DFT results

Within a learned potential, on slabs that it relaxed and DFT didn't, BaRu₂Ge₂ (barium ruthenium germanide) (Fddd) is found to have a ⟨γ⟩_Wulff (MLIP-relaxed slabs, not DFT-relaxed) of 1.41 J/m², a surface area share of the dominant form in the equilibrium morphology (slabs relaxed by ML potential, not DFT) of 58 %, an equilibrium morphology flatness from MLFF-optimised slabs without DFT re-optimisation of 1.32, an equilibrium crystal shape (ECS) elongation from MLFF-relaxed slabs without DFT relaxation of 1.12 and an ECS sphericity from MLFF-relaxed slabs without DFT relaxation of 0.93. Sc3Cd3CN (P3m1) was studied in a learned potential, on slabs that it relaxed and DFT didn't, where its ⟨γ⟩_Wulff (MLIP-relaxed slabs, not DFT-relaxed) equals 1.12 J/m², its surface area share of the dominant form in the equilibrium morphology (slabs relaxed by ML potential, not DFT) equals 38 %, its equilibrium morphology flatness from MLFF-optimised slabs without DFT re-optimisation equals 1.21, its equilibrium crystal shape (ECS) elongation from MLFF-relaxed slabs without DFT relaxation equals 1 and its ECS sphericity from MLFF-relaxed slabs without DFT relaxation equals 0.86. Within a learned potential, on slabs that it relaxed and DFT didn't, LiSc2O3 (I41/amd) is found to have a ⟨γ⟩_Wulff (MLIP-relaxed slabs, not DFT-relaxed) of 1.35 J/m², a surface area share of the dominant form in the equilibrium morphology (slabs relaxed by ML potential, not DFT) of 31 %, an equilibrium morphology flatness from MLFF-optimised slabs without DFT re-optimisation of 1, an equilibrium crystal shape (ECS) elongation from MLFF-relaxed slabs without DFT relaxation of 1 and an ECS sphericity from MLFF-relaxed slabs without DFT relaxation of 0.88.